{"formula": "HfZrSe4", "sg": "C2/m", "case": "+2.25% shear strain between [010] and [001]", "xc": "PBE+D3(BJ)", "lowest optical phonon at the zone centre (negative if imaginary) [cm⁻¹]": 58.71}
{"formula": "hexagonal BaS", "sg": "P6_3/mmc", "case": "started as NiAs type", "xc": "r2SCAN meta-GGA", "energy of formation [eV/atom]": -2.3, "experimental value": "BaS (NaCl type, Fm-3m): formation enthalpy = -443.5 kJ/mol (298 K)"}
{"formula": "rock salt CsCl", "case": "+1% uniaxial strain along [111]", "xc": "HSE06@PBE", "calculated smallest direct gap [eV]": 6.340, "experimental value": "unstrained CsCl (CsCl type, Pm-3m): band gap = 8.3 eV (mostly low-temperature values)"}
{"formula": "tetragonal Co3Ni3Sb2", "sg": "P4mm", "xc": "SCAN", "density of states within about 0.2 eV of the Fermi level [states/eV per atom]": 0.842, "spin polarisation near the Fermi level [%]": -28.76, "largest spin moment on one atom [μB]": 1.284}